compound  space group  method  remark  energy relative to the Pmm2 order with 38% unlike pairs [meV/atom]
In$_5$Ga$_3$As$_8$  Pm, monoclinic  SCAN+rVV10  doubtful: it includes the strain energy of another functional's geometry  4.070